Within HSE06, Br3Ca3Sb [Pm-3m] is found to have a computed smallest valence-to-conduction band gap at the same k-point of 2.497 eV.